Computed values

| Crystal | Space group | Case | Functional | Remark | Result | measured |
|---|---|---|---|---|---|---|
| WTe₂ (tungsten ditelluride) | R3m, #160 | - | rev-vdW-DF2 | - | density 9.464 g cm⁻³; mean nearest-neighbour (NN) spacing 2.737 Å; cell parameter a 3.541 Å; cell length c 21.28 Å; average Te-site bond length (3 nearest neighbors) 2.737 Å | WTe2 (orthorhombic, Pmn21): density = 9.43 g/cm³ (298 K) |
| CsCl-type LaHg | - | +3% biaxial strain in the (001) plane | r²SCAN | without LO-TO splitting | maximum zone-center phonon frequency (no LO-TO splitting) 73 cm⁻¹ | - |